Computed values

Bi2Ni2O5 (space group C2/m)
functional: r2SCAN+U+rVV10
volume: 13.6 Å³/atom

CuZrO₃ (space group Pnma, No. 62)
functional: r²SCAN
volume: 10.4 Å³/atom

Cu₂TaAl (space group Cm, No. 8)
functional: r²SCAN
volume: 13.7 Å³/atom

Hg2MnF6 (space group P2/c)
functional: r2SCAN+U+rVV10
volume: 13.4 Å³/atom

AgHg₂FeTe₄ (space group I4̄2m, No. 121)
functional: r2SCAN+rVV10
volume: 31.8 Å³/atom

ScRhSn₂ (space group Pbam, No. 55), treated as non-magnetic
functional: r²SCAN
volume: 20.1 Å³/atom

RbFeRh2O6 (space group R-3)
functional: r2SCAN+U
volume: 16.1 Å³/atom

Mn2Co4GeAs (space group P4/mmm)
functional: r²SCAN
volume: 11.6 Å³/atom

Ag2Ge2RuS5 (space group R-3m)
functional: r2SCAN+rVV10
volume: 18.8 Å³/atom

ordered Sr₀.₆Ca₀.₄O (space group P3̄m1, No. 164)
functional: r²SCAN
volume: 15.8 Å³/atom

BaTi₂Se₅ (space group P2₁/m, No. 11)
functional: r²SCAN
volume: 25.7 Å³/atom

YCu (space group I41/amd)
functional: r²SCAN
volume: 21.7 Å³/atom

TaW (space group R3̄m, No. 166)
functional: r²SCAN
volume: 17.6 Å³/atom

Ni₂InSb₃ (space group P1, No. 1)
functional: r2SCAN+rVV10
volume: 22.7 Å³/atom

SrHfS₄ (space group P2₁, No. 4)
functional: r2SCAN+rVV10
volume: 20.8 Å³/atom

Co₂B₆O₉F₃(NO₃) (space group P3, No. 143)
functional: r2SCAN+U+rVV10
volume: 9.9 Å³/atom